Computed values

Au$_{2}$Pt$_{3}$ (space group #166) was studied in DFT-r2SCAN, where its shear modulus equals 42 GPa and its Young's modulus equals 120 GPa.
CdGeK$_{2}$S$_{4}$ (space group #121) was studied in r2SCAN+rVV10, where its shear modulus equals 17 GPa and its Young's modulus equals 43 GPa.
Within r2SCAN+D4, Bi3SbTe6 (space group P21/m) is found to have a shear modulus of 8 GPa and a Young's modulus of 22 GPa.
GeK$_{3}$Te$_{3}$ (space group #15) was studied in r2SCAN+rVV10, where its shear modulus equals 10 GPa and its Young's modulus equals 24 GPa.
Within DFT (LDA), MoNZr (space group #129) is found to have a shear modulus of 150 GPa and a Young's modulus of 380 GPa.
Within DFT-r2SCAN, Nb$_{4}$O$_{5}$ (space group #65) is found to have a shear modulus of 116 GPa and a Young's modulus of 297 GPa.
Within r2SCAN+rVV10, Mg$_{2}$RhZn$_{3}$ (space group #166) is found to have a shear modulus of 57 GPa and a Young's modulus of 145 GPa.
Within r2SCAN+U+rVV10, Br$_{8}$Mg$_{7}$O$_{18}$Sb$_{10}$ (space group #2) is found to have a shear modulus of 15 GPa and a Young's modulus of 39 GPa.
Within r2SCAN+rVV10, PbCl2 (space group Fm-3m) is found to have a shear modulus of 13 GPa and a Young's modulus of 36 GPa. Measurements on PbCl2 (orthorhombic, Pnma) find a shear modulus of 10.24 GPa (single crystal, 298 K, isotropic Hill average from single-crystal elastic constants, Brillouin scattering).
Al$_{7}$Ca$_{3}$Pt$_{4}$ (space group #139) was studied in DFT-r2SCAN, where its shear modulus equals 23 GPa and its Young's modulus equals 62 GPa.
ThZrRe4 (space group P-3m1) (no spin) was studied in DFT-r2SCAN, where its shear modulus equals 34.8 GPa and its Young's modulus equals 99.3 GPa.
Within DFT-r2SCAN, LiSi$_{3}$Sr$_{2}$ (space group #70) is found to have a shear modulus of 38 GPa and a Young's modulus of 90 GPa.
HgLu$_{2}$Rh (space group #123) was studied in DFT-r2SCAN, where its shear modulus equals 31 GPa and its Young's modulus equals 85 GPa.
AsCrPd$_{5}$ (space group #123) was studied in DFT-r2SCAN, where its shear modulus equals 59 GPa and its Young's modulus equals 157 GPa.
KZnAs (space group P63/mmc) was studied in r2SCAN+rVV10, where its shear modulus equals 28 GPa and its Young's modulus equals 67 GPa.
Within DFT-r2SCAN, Nb2CH2 (space group P-3m1) is found to have a shear modulus of 109 GPa and a Young's modulus of 280 GPa.
SSc$_{2}$Se$_{2}$ (space group #12) was studied in DFT-r2SCAN, where its shear modulus equals 38 GPa and its Young's modulus equals 94 GPa.
Within DFT-PBEsol, AgPb11Sn4Te16 (space group I4/mmm) is found to have a shear modulus of 21 GPa and a Young's modulus of 55 GPa.
Ga$_{3}$Ti$_{2}$Zr$_{3}$ (space group #193) was studied in r2SCAN+rVV10, where its shear modulus equals 77 GPa and its Young's modulus equals 191 GPa.
B$_{26}$N$_{27}$Re (space group #8) was studied in r2SCAN+rVV10, where its shear modulus equals 93 GPa and its Young's modulus equals 229 GPa.
Na$_{2}$Sn(OH)$_{6}$ (sodium stannate trihydrate) (space group #148) was studied in r2SCAN+rVV10, where its shear modulus equals 24 GPa and its Young's modulus equals 59 GPa.
O$_{4}$RuTa (space group #12) was studied in DFT-r2SCAN, where its shear modulus equals 83 GPa and its Young's modulus equals 223 GPa.
BiIn$_{5}$ (space group #155) was studied in DFT-PBEsol, where its shear modulus equals 3 GPa and its Young's modulus equals 9 GPa.
Within DFT-r2SCAN, Nb$_{10}$O$_{47}$Sr$_{22}$ (space group #1) is found to have a shear modulus of 39 GPa and a Young's modulus of 99 GPa.
Ag$_{2}$GeMgO$_{4}$ (space group #7) was studied in r2SCAN+rVV10, where its shear modulus equals 20 GPa and its Young's modulus equals 56 GPa.
Sr2Cu(BO3)2 (space group P21/c) was studied in DFT-r2SCAN, where its shear modulus equals 33 GPa and its Young's modulus equals 88 GPa.
Within r2SCAN+rVV10, In$_{3}$MgRh$_{3}$ (space group #166) is found to have a shear modulus of 57 GPa and a Young's modulus of 151 GPa.
Within DFT-r2SCAN, Er$_{2}$In$_{5}$Ni$_{3}$ (space group #36) is found to have a shear modulus of 31 GPa and a Young's modulus of 85 GPa.
orthorhombic perovskite bismuth indate (space group #33) was studied in DFT-r2SCAN, where its shear modulus equals 48 GPa and its Young's modulus equals 125 GPa.
BGe$_{3}$Nb$_{5}$ (space group #193) was studied in DFT-r2SCAN, where its shear modulus equals 120 GPa and its Young's modulus equals 301 GPa.
Within DFT-r2SCAN, Ba$_{3}$Nb$_{2}$O$_{9}$Sr (space group #164) is found to have a shear modulus of 56 GPa and a Young's modulus of 141 GPa.
Within DFT-r2SCAN, TcV$_{8}$ (space group #139) is found to have a shear modulus of 50 GPa and a Young's modulus of 140 GPa.